DFT results

Task: estimate the PBEsol on r2SCAN+rVV10 geometries result for a Pca2_1 Hf0.5Zr0.5O2 (101) slab in vacuum (8 cation layers) (spontaneous polarization along c, Hf and Zr on alternating atomic planes, substitutional NH on O sites at 1 per 37 Å² of each surface) (remark: not checked against measurements; includes the effect of the field from its faces' net charge; it may have no barrier to the lower form; only metastable).
Answer: excess energy per surface area (mean of both faces, relative to the crystal and free NH3 and H2O at 0 K) 2.206 J/m² and energy relative to the bulk monoclinic (P21/c) phase and free NH3 and H2O at 0 K 688.5 meV per cation